First-principles data

FeRu4Ga3 in I4/mmm; r²SCAN; bulk modulus 231 GPa
Ca₃Ni₄Zn₂ in C2/m, No. 12; r²SCAN; bulk modulus 71 GPa
Dy₂(SO₃)₂(SO₄)·2H₂O in C2/c, No. 15; r²SCAN; bulk modulus 64 GPa
Ho₂ZrS₅ in Pnma, No. 62; r²SCAN; bulk modulus 93 GPa
MoRhPdPt in P4mm, No. 99; r²SCAN; bulk modulus 242 GPa
FeRu₅Al₆ in Immm, No. 71; r²SCAN; bulk modulus 201 GPa
Ag4TeSe2 in P1; r²SCAN; bulk modulus 40 GPa
Rb₃AuSn₄ in Pmmn, No. 59; r²SCAN; bulk modulus 16 GPa
Bi₂AlSe₂BrCl₄ in P-1, No. 2; r²SCAN+rVV10; bulk modulus 24 GPa
CaMgPd in Pnma, No. 62; r²SCAN; bulk modulus 55 GPa
MgVSiO₅ in P1, No. 1; r²SCAN+U; bulk modulus 130 GPa
Nb₆WIn in Pm-3, No. 200; r²SCAN; bulk modulus 186 GPa